Calculated properties

Within ωB97M-V//ωB97X-D3(BJ), the gas-phase ligand exchange TiH2F2 + SiH4 → TiH3F + SiH3F (remark: not checked against measurements) is found to have a ΔHr(T = 298 K) of 106.1 kJ/mol, a reaction Gibbs energy ΔrG at 100 °C and 1 bar of 102.9 kJ/mol, a reaction Gibbs energy ΔrG at 200 °C and 1 bar of 102.0 kJ/mol, a reaction Gibbs energy ΔrG at 300 °C and 1 bar of 101.1 kJ/mol and a reaction Gibbs energy ΔrG at 400 °C and 1 bar of 100.2 kJ/mol.

An ordered monolayer of the carboxylic acid C11H5F17O2 (R-COOH → RCOO* + ½ H2, R = 1H,1H,2H,2H-perfluorodecyl) on bare Pt(111) substrate was studied in optB88-vdW on rev-vdW-DF2 geometries (remark: this kind of calculation missed its lab check), where its most stable coverage by energy per molecule (among 2.5, 3 and 3.75) equals 3.00 molecules/nm².

Within rev-vdW-DF2, the splitting of surface-bound CH3CH2OH into surface-bound CH2CH2OH and H on the ruthenium (0001) surface already carrying 1.9 cyclopentadienyl ligands per square nanometer (lateral cell area: 1.59 nm²) (remark: this method missed its lab check on clean surfaces' barriers) is found to have an activation energy from the adsorbed reactant of 0.73 eV and a reverse activation barrier from the separately adsorbed products of 0.95 eV.

a single Na adatom on bare GaN(10-10) was studied in PBEsol (remark: the same calculation in r2SCAN+rVV10 missed its lab check on metal adatoms), where its Eb of the adatom relative to the free atom (negative = bound) equals -1.589 eV.

Within PBEsol on rescaled r2SCAN geometries, interstitial O in NbN in P-6m2 (most stable site, O next to 3 Nb and 6 N, O taken from H2O with release of H2) (remark: not checked against measurements) is found to have a solution energy E_sol excluding zero-point energy of 3.02 eV and an impurity solution energy after r2SCAN zero-point correction of 2.85 eV.

Within r2SCAN, an O atom (bonded to 3 In; to 4 In without the defect; 2.40 Å from the defect) at an O vacancy holding two H (charge +2; as one H on metal and a hydroxyl; the missing O was bonded to 2 In, 1 Ga and 1 Zn; nearest metals Zn at 1.8 Å, Ga at 1.9 Å, In at 2.8 Å, In at 2.8 Å and In at 3.2 Å) in a-InGaZnO (In:Ga:Zn = 3:2:1) (remark: such values missed their lab check; a learned potential made the glass; the sign means little, as η is near 1) is found to have a C_Q(¹⁷O) of -4.69 MHz and a quadrupolar asymmetry of 0.97.

Within optB88-vdW//rev-vdW-DF2, the reaction Ti(CH3)2Cp2* → Ti(cyclo[CCHCHCHCH])(CH3)2(Cp)* + H* on Si-terminated C54-TiSi2(111) precovered with 8.8 Si per nm² (1.82 nm² cell) (remark: the same calculation in rev-vdW-DF2 missed its lab check on clean surfaces' barriers; the search may have missed a lower arrangement of the layer) is found to have a transition-state energy relative to the gas-phase reactant of 0.08 eV.

Within r2SCAN molecular dynamics, the recoil ejection of F from the surface of amorphous HfO2 with 6.7 OH per nm², then modified (added HF: 0.8 per nm²) (F atom 0.48 Å below the topmost atom, with 1 F-Hf bond to the surface, 8.904 eV recoil along the outward surface normal, 1.19 nm² cell, 0 K, single trajectory) (remark: the fragment may still share charge with the slab where its flight was stopped; a learned potential made the glass) is found to have a sphere-integrated magnetic moment on the F after 48.78 fs of 0.00 μ_B and a sphere-integrated magnetic moment on the F after 57.78 fs of 0.22 μ_B.